crystal	space group	case	theory	remark	result
NiAs-type MgTe	No. 194	ε_[1-100] = -0.5%, uniaxial	HLE17	-	direction-averaged hole mass m_h (harmonic mean) 0.398 m₀
CdPb4S3Se2	No. 139	-	GGA-PBEsol	doubtful	direction-averaged hole mass m_h (harmonic mean) 0.258 m₀
C11H24Cl6Al2Te2	No. 2	-	mBEEF	-	direction-averaged hole mass m_h (harmonic mean) 9.034 m₀
Cs2KMg2Te4Tl	No. 8	[100]–[010] shear strain: +1.5%	N12	-	direction-averaged hole mass m_h (harmonic mean) 0.750 m₀
CdAlF5	Immm	-	TM	doubtful	direction-averaged hole mass m_h (harmonic mean) 4.168 m₀
LiNOSn	No. 59	in the unit cell of LiTiNO	r2SCAN-L	doubtful	direction-averaged hole mass m_h (harmonic mean) 1.079 m₀
CuPS3	P42/mnm	at 1 GPa	GGA-PBEsol	-	direction-averaged hole mass m_h (harmonic mean) 1.204 m₀
ilmenite-type GeO3Zn	-	[1-100]–[0001] shear strain: +4.5%	HSE	doubtful	direction-averaged hole mass m_h (harmonic mean) 2.704 m₀
BaBiHgNa	No. 216	+1.5% isotropic strain within the (111) plane	HSE	doubtful	direction-averaged hole mass m_h (harmonic mean) 0.810 m₀
Sb2O3	P63mc	-	TM	-	direction-averaged hole mass m_h (harmonic mean) 0.888 m₀
As6C6Mn2Ru	No. 162	-	WC	not the ground state	direction-averaged hole mass m_h (harmonic mean) 1.297 m₀; maximum site-projected spin moment 3.937 μB
Ba2FLuO3	No. 129	-	GGA-PBEsol	-	direction-averaged hole mass m_h (harmonic mean) 1.373 m₀
C26H18Se2	No. 2	at a pressure of 2 GPa	DFT-LDA	doubtful	direction-averaged hole mass m_h (harmonic mean) 3.255 m₀
C6H2B2Cl2S4	No. 2	at a pressure of 2 GPa	optB88-vdW	doubtful	direction-averaged hole mass m_h (harmonic mean) 2.170 m₀
Cu2HgS2SeSiTe	No. 1	biaxially strained by -4.5% in the (001) plane, cell otherwise fixed	HSE	doubtful	direction-averaged hole mass m_h (harmonic mean) 0.566 m₀
In7GaSe4S4	P3m1	-1.5% biaxial strain in the (0001) plane	rev-vdW-DF2	-	direction-averaged hole mass m_h (harmonic mean) 0.240 m₀; strain energy per atom 3.428 meV per atom; ⟨σ_∥⟩ (tension positive) -1.307 GPa